When a knocked-on germanium atom in cubic SiGe (F-43m) (struck atom bonded to 4 Si, 20.6 eV transferred, single event, 144 atoms per cell, 0 K, initial momentum along [1 0.08 0.09], 55° off the direction to a bonded atom, Si lying 4.4 Å downrange at a lateral offset of 1.4 Å) is calculated with r2SCAN molecular dynamics, the time at which the potential energy reaches its maximum is 142.3 fs, the recoil atom displacement at peak potential energy is 3.92 Å, the shortest Ge-Ge interatomic distance in the supercell during the trajectory is 2.01 Å, the minimum Ge–Si distance reached in the cell is 1.89 Å and the shortest Si-Si interatomic distance in the supercell during the trajectory is 2.00 Å.
We ran r2SCAN molecular dynamics on a knocked-on silicon atom in SiO2 (α-quartz prototype, PKA CN = 4 (O), N = 180 atoms, T = 0 K, v_0 along [-0.76 1 -0.24 0.7], 9° to a PKA→neighbor bond, impact parameter b = 0.2 Å for O 1.6 Å downrange, E_PKA = 29.7 eV, single run) and found that its time at which the potential energy reaches its maximum is 60.1 fs, its recoil atom displacement at peak potential energy is 0.75 Å, its shortest O-O interatomic distance in the supercell during the trajectory is 1.60 Å, its minimum O–Si distance reached in the cell is 1.14 Å and its shortest Si-Si interatomic distance in the supercell during the trajectory is 2.44 Å.